First-principles data

Q: What does r2SCAN+rVV10 give for the cubic La (100)/rhombohedral Ti$_{5}$Al$_{2}$C$_{3}$ (0001) interface?
A: The work of separation is 2.40 J/m², the shortest distance across is 2.70 Å and the contact potential is -1.97 eV.

Q: What does r2SCAN+rVV10 give for the 3C-Ag (100)/CuAu-I-type MnPt (001) interface?
A: The work of separation is 3.29 J/m², the shortest distance across is 2.87 Å and the contact potential is -0.817 eV.